Simulation summary

With hybrid DFT (HSE06), we obtain for tetragonal intermetallic Ti2MoSn (P4/mmm) a C13 of 109.3 GPa, a C33 of 242.6 GPa, a C44 of 79.65 GPa, a Poisson's ratio (Voigt–Reuss–Hill average) of 0.310, a polycrystalline longitudinal elastic wave velocity v_l of 5.712 km/s and a polycrystalline shear wave velocity of 2.999 km/s.
With DFT (r2SCAN), we obtain for monoclinic intermetallic MgLaNi2Ga2 (C2/m) a volume per atom of 18.0 Å³ per atom.
With DD-r2SCANH, we obtain for rhombohedral sodium tantalum bismuth oxide (Na2TaBiO6) (R3) a theoretical band gap of 3.31 eV.
Calculations on CdHg2S3 (I-4m2) with DFT (PBEsol) yield a volume per atom of 25.3 Å³ per atom.
Calculations on tetragonal intermetallic ZrIr2Li (P4/mmm) (on the lattice of ZrIr2Zn) with DFT-LDA yield a N(E) within ~0.2 eV of E_F of 0.560 states/eV per atom.
Calculations on orthorhombic intermetallic SrCaAu2Zn (Imm2) with DFT (PBEsol) yield a volume per atom of 23.8 Å³ per atom.
With rVV10, we obtain for orthorhombic magnesium tin zinc oxide (Mg2SnZnO4) (Pmm2) a volume per atom of 12.4 Å³ per atom.
Calculations on hexagonal Ti3C2Ge (P63/mmc) (+1.6% biaxial strain in the (0001) plane) with optB88-vdW yield a N(E) within ~0.4 eV of E_F of 0.344 states/eV per atom.
With PET-OMat-S (machine-learned potential), we obtain for Ca2Sn3Zn (P1) a volume per atom of 26.8 Å³ per atom.
Calculations on monoclinic potassium cadmium lead oxide (K2CdPbO4) (P2/m) with GW (G0W0@r2SCAN) yield a theoretical smallest direct gap of 2.277 eV.
With r2SCAN+D3(BJ)-ATM, we obtain for rhombohedral magnesium gallium hafnium oxide (MgGa2HfO6) (R3) (remark: doubtful) a hole effective mass (harmonic mean over directions) of 2.330 m₀.
Calculations on rhombohedral ordered ZnS0.8Se0.2 (R3m) with DFT (PBEsol) yield a C13 of 44.72 GPa, a C33 of 138.3 GPa, a C44 of 28.88 GPa, a Poisson's ratio (Voigt–Reuss–Hill average) of 0.308, a polycrystalline longitudinal elastic wave velocity v_l of 5.181 km/s and a polycrystalline shear wave velocity of 2.730 km/s.
Calculations on Ti2Sn3S4Se6 (P3m1) with r2SCAN+D3(BJ) yield a crystal density of 4.990 g/cm³, an avg. NN distance r_NN of 2.586 Å, a lattice parameter along the a axis of 3.665 Å, a unit-cell edge length c of 30.15 Å and an average nearest-neighbor distance at the 6-coordinate Ti site of 2.528 Å.
Calculations on Hf6TeSe3 (Amm2) with rVV10 yield a N(E) within ~0.4 eV of E_F of 0.462 states/eV per atom, a G_Hill of 37.36 GPa, a Young's modulus E in the Hill approximation of 91.59 GPa, a highest Γ-point phonon frequency of the simulation cell of 196.1 cm^-1, a ΔE_mix vs. I4/mmm Hf3Te2 and I4/mmm Hf3Se2 of 6.014 meV/atom and a Poisson's ratio (Voigt–Reuss–Hill average) of 0.226.
Calculations on two-layer pseudowollastonite (calcium metasilicate) (+1.2% uniaxial strain along [001]) with hybrid DFT (HSE06) yield a theoretical band gap of 6.53 eV.
Calculations on cubic Ca4NaB3N6 (Im-3m) with PET-OMat-S (machine-learned potential) (remark: without LO-TO splitting) yield a maximum zone-center phonon frequency (no LO-TO splitting) of 1739 cm^-1.